DFT results

Task: estimate the transition-state theory on r2SCAN+rVV10 result for the reaction O-[C4H12NSi]* + Mo(NtBu)2(NMe2)2 → O-Mo(NtBu)2(NMe2)* + [C4H12NSi]NMe2 (Mo(NtBu)2(NMe2)2 = bis(tert-butylimido)bis(dimethylamido)molybdenum) at a full inhibitor layer of bis(dimethylamino)dimethylsilane (bound by SiMe2(NMe2)2 + H* → SiC4H12N* + C2H7N; 1.8 per nm²), less one molecule per cell, on amorphous Al2O3 with 7.2 OH per nm² (1.11 nm² cell, gas at 10 Pa) (remark: not checked against measurements; an unconfirmed saddle; crowded by its periodic images; one patch of a glass that a learned potential made; other bonds change too; the slab has a lower form; with estimated vibrations).
Answer: log10(ν / s⁻¹) of the reaction out of the adsorbed state at 250 °C 9.4 and base-10 logarithm of the unimolecular rate constant from the adsorbed state in s⁻¹ at 250 °C -5.9

Q: What does transition-state theory on r2SCAN+rVV10 give for the reaction O-H* + HfCl4 → O-HfCl3* + HCl at a full inhibitor layer of octylphosphonic acid (bound by OctPO3H2 + OH* → PC8H18O3* + H2O; 4.1 per nm²), less one molecule per cell, on amorphous SiO2 with 4.1 OH/nm² (lateral cell area 1.45 nm², under 10 Pa of gas) (remark: not checked against measurements; from a constrained structure, not a true saddle; one patch of a glass that a learned potential made; the reference layer relaxed to a lower form; the slab has a lower form; the top may be a constrained point on the way into the layer; with estimated vibrations)?
A: The log10(ν / s⁻¹) of the reaction out of the adsorbed state at 250 °C is 12.1 and the base-10 logarithm of the unimolecular rate constant from the adsorbed state in s⁻¹ at 250 °C is 8.6.

Q: What does transition-state theory on r2SCAN+rVV10 give for the reaction RuCpEt(CO)2 → Ru(C5H5)(CO)2* + Et* (RuCpEt(CO)2 = dicarbonyl(cyclopentadienyl)(ethyl)ruthenium) at a full inhibitor layer of butanethiol (bound by BuSH → C4H9S* + ½ H2; 5.6 per nm²) on TiN(100) (clean surface) (lateral cell area 1.78 nm², under 10 Pa of gas) (remark: not checked against measurements; from a constrained structure, not a true saddle; its electronic state is in doubt; the reference layer relaxed to a lower form; with estimated vibrations)?
A: The log10(ν / s⁻¹) of the reaction out of the adsorbed state at 250 °C is 13.7 and the base-10 logarithm of the unimolecular rate constant from the adsorbed state in s⁻¹ at 250 °C is -39.0.

Q: What does transition-state theory on r2SCAN+rVV10 give for the reaction O-H* + HfCl4 → O-HfCl3* + HCl at a full inhibitor layer of pivalic acid (bound by tBuCOOH + OH* → C5H9O2* + H2O; 3.3 per nm²) on amorphous HfO2 with 6.7 OH/nm² (lateral cell area 1.19 nm², under 10 Pa of gas) (remark: not checked against measurements; from a constrained structure, not a true saddle; one patch of a glass that a learned potential made; the inhibitors move aside, over an unknown barrier; the top is only an upper limit; the top may be a constrained point on the way into the layer; with estimated vibrations)?
A: The log10(ν / s⁻¹) of the reaction out of the adsorbed state at 250 °C is 11.4.

Task: estimate the transition-state theory on r2SCAN+rVV10 result for the reaction [C6H5S]* + Ru(EtCp)2 → EtCp* + [C6H5S]Ru(EtCp)* (Ru(EtCp)2 = bis(ethylcyclopentadienyl)ruthenium) at a full inhibitor layer of benzenethiol (bound by PhSH → C6H5S* + ½ H2; 1.9 per nm²) on pristine Ru(0001) (lateral cell area 1.57 nm², under 10 Pa of gas) (remark: not checked against measurements; from a constrained structure, not a true saddle; with estimated vibrations).
Answer: log10(ν / s⁻¹) of the reaction out of the adsorbed state at 250 °C 12.8 and base-10 logarithm of the unimolecular rate constant from the adsorbed state in s⁻¹ at 250 °C -20.8

Task: estimate the transition-state theory on r2SCAN+rVV10 result for the reaction Hf(MeCp)2Me2 → Hf(MeCp)2Me* + Me* (Hf(MeCp)2Me2 = dimethylbis(methylcyclopentadienyl)hafnium) on pristine Cu(111) (lateral cell area 1.48 nm², under 10 Pa of gas) (remark: this method missed its lab check on sticking probabilities).
Answer: log10(ν / s⁻¹) of the reaction out of the adsorbed state at 250 °C 10.8 and base-10 logarithm of the unimolecular rate constant from the adsorbed state in s⁻¹ at 250 °C 4.4

Q: What does transition-state theory on r2SCAN+rVV10 give for the reaction N-H* + Ru(EtCp)2 → N-Ru(EtCp)* + EtCpH (Ru(EtCp)2 = bis(ethylcyclopentadienyl)ruthenium) at a full inhibitor layer of butanethiol (bound by BuSH + NH2* → C4H9S* + NH3; 3.4 per nm²), less one molecule per cell, on Si(100)-(2×1) surface with one NH2 and one H per dimer and all NH2 groups aligned on one side of the row (lateral cell area 1.18 nm², under 10 Pa of gas) (remark: not checked against measurements; crowded by its periodic images; with estimated vibrations)?
A: The log10(ν / s⁻¹) of the reaction out of the adsorbed state at 250 °C is 11.1 and the base-10 logarithm of the unimolecular rate constant from the adsorbed state in s⁻¹ at 250 °C is -21.5.

Q: What does transition-state theory on r2SCAN+rVV10 give for the reaction Ru(PhEt)* + H2 → RuH(PhEt)* + H* (with that H on an atom that held the fragment) on amorphous MoO3 with 4.1 OH per nm² (a model of molybdenum's native oxide), carrying the product of Ru(PhEt)(Et-chd) → Ru(PhEt)* + Et-chd (lateral cell area 1.46 nm², under 10 Pa of gas) (remark: not checked against measurements; a lower path may exist; a structure isn't fully relaxed; from a constrained structure, not a true saddle; includes a rearrangement of the surface; its electronic state is in doubt; one patch of a glass that a learned potential made; the precursor's own reaction is doubtful; with estimated vibrations)?
A: The log10(ν / s⁻¹) of the reaction out of the adsorbed state at 250 °C is 15.0 and the base-10 logarithm of the unimolecular rate constant from the adsorbed state in s⁻¹ at 250 °C is 5.5.